Computed values

Calculations on the B impurity in a Σ3(110) twist boundary of BCC W (at interstitial sites, 4.69 atoms nm⁻² of solute) with LAK + Landauer transport (remark: the same calculation in r2SCAN missed its lab check on pure metals' clean boundaries; the functionals differ widely on the added resistance; may not be converged) yield a ΔRA relative to the clean boundary of -0.090 fΩ m², a RA of 1.98 fΩ m², an average electron reflection coefficient of 58.0 % and a G/A (Landauer) of 0.2932 ×10¹⁵ S/m².
Calculations on Ru impurity at the Σ17 (410)/[001] symmetric tilt boundary of fcc Cu (Cu-site substitution, solute areal density 3.79 nm⁻²) with PBEsol + Landauer transport (remark: the same calculation in r2SCAN missed its lab check on pure metals' clean boundaries; what a magnetic solute adds depends strongly on the functional; the functionals differ on the solute's moment; may not be converged; its magnetic state is unsure) yield a ΔRA relative to the clean boundary of 0.406 fΩ m², a RA of 0.534 fΩ m², an average electron reflection coefficient of 37.8 % and a G/A (Landauer) of 0.7080 ×10¹⁵ S/m².
Calculations on interstitial O at an asymmetric Σ75 (3 -4 0)/(2 -11 10) GB in fcc Ir, 52.2° (MLFF-screened site, rank 94 out of 132 counting from the most stable, areal solute concentration 0.9 atoms/nm²) with LAK + Landauer transport (remark: the same calculation in r2SCAN missed its lab check on pure metals' clean boundaries; the solute changed the boundary's structure) yield a ΔRA relative to the clean boundary of 0.063 fΩ m², a RA of 0.679 fΩ m², an electron reflection coefficient R (mean), (3 -4 0) side incidence of 57.8 %, an electron reflection coefficient R (mean), (2 -11 10) side incidence of 57.1 % and a G/A (Landauer) of 0.8462 ×10¹⁵ S/m².
Calculations on Sc at the Σ3 (112)[1-10] symmetric tilt grain boundary (coherent twin) in bcc Mo (substituting for Mo, 8.22 solute atoms per nm²) with LAK + Landauer transport (remark: the same calculation in r2SCAN missed its lab check on pure metals' clean boundaries; the solute hardly binds there; the solute's site lies off the boundary plane; the solute changed the boundary's structure; may not be converged) yield a ΔRA relative to the clean boundary of 0.474 fΩ m², a RA of 1.15 fΩ m², an average electron reflection coefficient of 57.0 % and a G/A (Landauer) of 0.4957 ×10¹⁵ S/m².